At the DFT (LDA) level, Au₂GaMg₂ [#127] shows an E_f of -0.44 eV per atom.
At the rMS-RPBEl level, HfPt₂S₈V [#10] shows a magnetic moment of 0.09 μB/atom.
At the rev-vdW-DF2 level, Ge₂S₂SeTe [#6] shows a N(E) within ~0.2 eV of EF of 0.330 states/eV per atom.
At the SevenNet-0 (machine-learned potential) level, Co₄NiPt [#25] shows a volume per atom of 11.7 Å3/atom.
At the DFT-HSE06 level, CdGeK₂ [#63] (at 1 GPa) shows a calculated Eg of 0.37 eV.
According to DFT-PBEsol, Nb₃TaTi₄ [#123] has an E_f of 0.08 eV per atom.
At the PET-OMat-S (machine-learned potential) level, Pd4AuCuSn4 [Pm] shows an E_f of -0.36 eV per atom.
At the DFT-r2SCAN level, CoInNi₄ [#6] shows a magnetic moment of 0.61 μB/atom.
According to DFT-PBEsol, AgCuNiSn [Pmmm] has a volume per atom of 14.7 Å3/atom.
At the SevenNet-0 (machine-learned potential) level, Al₃Ga₅N₄P₄ [#160] shows a Voigt–Reuss–Hill shear modulus of 40.36 GPa, a modulus of elasticity (Hill average) of 106.8 GPa, an elastic stiffness c11 of 134.9 GPa, an elastic stiffness c12 of 62.27 GPa, an elastic stiffness c13 of 77.80 GPa and an elastic stiffness c33 of 238.7 GPa.
According to EAM (force field), Co₆NiPt [#129] has a Voigt–Reuss–Hill shear modulus of 59.15 GPa, a modulus of elasticity (Hill average) of 160.2 GPa, an elastic stiffness c11 of 223.0 GPa, an elastic stiffness c12 of 161.4 GPa, an elastic stiffness c13 of 164.9 GPa and an elastic stiffness c33 of 220.5 GPa.
At the PBE0 level, Br₂HK [#140] ([001]–[100] shear strain: +4.5%) shows a calculated Eg of 6.16 eV.
At the rSCAN level, AlCrHfRu [#216] shows a calculated Eg of 0.20 eV.
At the DFT-r2SCAN level, CdMg₂S₂Te [#36] (biaxially strained by +1.5% in the (001) plane) shows an effective mass of electrons of 0.22 mₑ.
According to rev-vdW-DF2, Ag2B2S2TeSe [C2] has a volume per atom of 18.6 Å3/atom.
At the r2SCAN+D3(BJ) level, Li2HfBr6 [P-31m] shows a volume per atom of 26.7 Å3/atom.
According to DFT-r2SCAN, AlB2-type HfB2 [P6/mmm] (+1% uniaxial strain along [0001]) has a unit cell dimension a of 3.128 Å, a lattice parameter c of 3.513 Å, a crystallographic density Dx of 11.16 g/cm^3, a mean nearest-neighbor separation of 2.044 Å, a shortest bond length from B to its first coordination sphere of 1.806 Å and a maximum distance from B to its first-shell neighbors of 1.806 Å. Measurements on unstrained HfB2 (hexagonal, P6/mmm) find a = 3.141 Å and a density of 11.2 g/cm³ (theoretical density).
At the DFT-HSE06 level, MnPd₉Ta₂ [#139] (uniaxial [100] strain of +1.2%) (remark: not the ground state) shows a N(E) within ~0.4 eV of EF of 0.391 states/eV per atom, a spin polarization near the Fermi level of 12.62 %, a maximum spin magnetic moment on a single atom of 4.568 μ_B and a uniaxial stress (tension positive) of 2.739 GPa.
At the PET-OMAD-S (machine-learned potential) level, Au₂MoO₄ [#227] (remark: without LO-TO splitting) shows a highest Γ-point phonon frequency of 808 cm-1.
At the DFT-HSE06 level, Au₅K₇O₁₆Sb₄ [#3] shows an effective mass of electrons of 0.56 mₑ.
According to DFT-PBEsol, a two-dimensional (2D) nanosheet of SSe₃Ti₂ (fixed Sn₂SSe₃ cell) (remark: doubtful: the cells may differ in a second way, such as a distortion that only some of them made, so their differences needn't come from the stated change) has an EA of 5.36 eV.
According to DFT-PBEsol, Co₃Ge₄Ir [#12] (remark: without LO-TO splitting) has a highest Γ-point phonon frequency of 324 cm-1.
According to DFT-HSE06, TiC [P63/mmc] (remark: doubtful: it includes the strain energy of another functional's geometry) has an E_f of -0.54 eV per atom. Measurements on TiC (NaCl type, Fm-3m) find a formation enthalpy of -185 kJ/mol (298 K).
According to SevenNet-0 (machine-learned potential), Ti4InGa [C2/m] (remark: doubtful: it relaxed to a cell whose proportions differ from the given one's by over 8%) has an E_f of -0.28 eV per atom.
At the DFT-PBEsol level, Mo₃O₈Sr₂ [#12] shows an E_f of -2.36 eV per atom.
According to optB88-vdW, Fe₂Rh₅Si [#55] (remark: doubtful: it includes the strain energy of another functional's geometry) has an E_f of -0.24 eV per atom.
At the DFT-r2SCAN level, Cs2KNiF6 [Fm-3m] shows a volume per atom of 17.7 Å3/atom.
According to OFR2, AuNi₅Pt₄ [#123] has a magnetic moment of 0.47 μB/atom.
At the LDA (VWN) level, Ni₂SbTi [#225] (fixed ZrNi₂Sb cell) shows a magnetic moment of 0.00 μB/atom.
According to PET-OMat-S (machine-learned potential), FeNb₃Ru₂Ti₆ [#65] has a Voigt–Reuss–Hill shear modulus of 57.68 GPa, a modulus of elasticity (Hill average) of 154.3 GPa, a Poisson's ratio (Voigt–Reuss–Hill average) of 0.338, a polycrystalline P-wave velocity of 5.727 km s⁻¹, a S-wave velocity of the polycrystalline material of 2.835 km s⁻¹ and a Debye characteristic temperature from elastic data of 376.9 K.
According to DFT (LDA), Br₂I₂Se₃W₂ [#1] has a N(E) within ~0.4 eV of EF of 0.593 states/eV per atom.
At the DFT-r2SCAN level, MgCdTe2 [Pmn21] shows a relative energy vs. Pmc21 ordering of -0.349 meV/atom.